Within r2SCAN+D3(BJ), BiAsSeTe2 (P2/m) is found to have an As–neighbour distance averaged over the 6 closest atoms of 2.900 angstrom.
Within DFT (r2SCAN), La3SbBiAs (C2/c) is found to have an As–neighbour distance averaged over the 6 closest atoms of 3.172 angstrom and a Bi–neighbour distance averaged over the 6 closest atoms of 3.290 angstrom.
As1 In6 P2 Sb3 (C2/m, monoclinic) was studied in DFT (PBEsol), where its As–neighbour distance averaged over the 6 closest atoms equals 2.812 angstrom and its P–neighbour distance averaged over the 6 closest atoms equals 2.736 angstrom.
Within hybrid DFT (HSE06), As1 Bi1 K2 Li4 (Pmm2, orthorhombic) is found to have an As–neighbour distance averaged over the 6 closest atoms of 2.646 angstrom.
Within DFT (r2SCAN), As1 La6 Sb2 Te3 (C2/m, monoclinic) is found to have an As–neighbour distance averaged over the 6 closest atoms of 3.157 angstrom and a Sb–neighbour distance averaged over the 6 closest atoms of 3.270 angstrom.
Al1 As2 Ga2 Sb1 (C222, orthorhombic) was studied in DFT (r2SCAN), where its As–neighbour distance averaged over the 6 closest atoms equals 2.775 angstrom.
Within DFT (PBEsol), As1 Sb1 Sc2 Se6 (Pm, monoclinic) is found to have an As–neighbour distance averaged over the 6 closest atoms of 2.720 angstrom and a Sb–neighbour distance averaged over the 6 closest atoms of 2.878 angstrom.
Within r2SCAN+D3(BJ), Te4AsP3Se2 (Cm) is found to have an As–neighbour distance averaged over the 6 closest atoms of 2.779 angstrom and a P–neighbour distance averaged over the 6 closest atoms of 2.764 angstrom.
Within hybrid DFT (HSE06), As1 Ca3 La3 P2 S3 (Cm, monoclinic) is found to have an As–neighbour distance averaged over the 6 closest atoms of 2.969 angstrom and a P–neighbour distance averaged over the 6 closest atoms of 2.931 angstrom.
ordered NbAs0.75P0.25 (C2, monoclinic) was studied in DFT (r2SCAN), where its As–neighbour distance averaged over the 6 closest atoms equals 2.613 angstrom and its P–neighbour distance averaged over the 6 closest atoms equals 2.584 angstrom.